First-principles data

[strained cells' levels (r2SCAN, without spin-orbit coupling)] zinc-blende CdTe (space group F-43m): electrons' deformation potential = 5.6 eV
[DFT (PBEsol)] Co3Pd4 (space group C2/m, monoclinic): volume = 13.0 Å³ per atom
[DFT (r2SCAN)] Fe2Ni (space group Cmcm): density = 8.15 g/cm³, energy above competing phases = 37 meV/atom, cohesive energy = 4.70 eV/atom, states at Fermi level = 0.41 per eV per atom
[r2SCAN+rVV10] AgCd2InS4 (space group I-42m, tetragonal): net moment = 0.00 μB per atom
[DFT (r2SCAN)] NaSi2N3 (space group Cmc21, orthorhombic): computed Kane energy of the transition across the least direct gap = 0.09 eV
[DFT (r2SCAN)] FeSi3 (space group P21/m): bulk modulus = 155 GPa
[Boltzmann equation in r2SCAN, with Ge's mass set to 195.1] Cd6GeO8 (space group Fm-3m, cubic), temperature: 300, mass of: Ge, mass: 195.1: mean lattice thermal conductivity at 300 K by the Boltzmann equation in r2SCAN, with one element's mass changed = 4.64 W/(m K), lattice thermal conductivity in its best direction at 300 K by the Boltzmann equation in r2SCAN, with one element's mass changed = 4.64 W/(m K), lattice thermal conductivity in its worst direction at 300 K by the Boltzmann equation in r2SCAN, with one element's mass changed = 4.64 W/(m K), ratio of the best direction's lattice thermal conductivity to the worst's at 300 K by the Boltzmann equation in r2SCAN, with one element's mass changed = 1.00, mean lattice thermal conductivity with one isotope of each element at 300 K by the Boltzmann equation in r2SCAN, with one element's mass changed = 4.69 W/(m K), mean width of the phonons, as a share of their frequency, at 300 K by the Boltzmann equation in r2SCAN, with one element's mass changed = 3.90 %
[r2SCANh] Ca5Ta4O15 (space group P-3c1): net moment = 0.00 μB per atom